Computed values

GeSb2S4 (No. 160), +1% uniaxial strain along [0001], other dimensions held by r2SCAN+rVV10 → E_strained − E_unstrained 0.228 meV atom⁻¹, stress along the uniaxial loading direction (positive for tension) 0.312 GPa
copper tantalum sulfide CuTaS3 (No. 62), +1% biaxial strain in the (001) plane by optB88-vdW → mh* (harmonic average over directions) 1.010 m_e
ordered Ga0.5Al0.5P0.75As0.25 (No. 38), +5.4% shear strain between [001] and [010] by GFN1-xTB (tight binding) → E_strained − E_unstrained 9.038 meV atom⁻¹, τ 2.505 GPa
PbCdSSe (P63mc), -2.25% uniaxial strain along [0001] by GGA-PBE (remark: without LO-TO splitting) → maximum zone-center phonon frequency (no LO-TO splitting) 210 cm⁻¹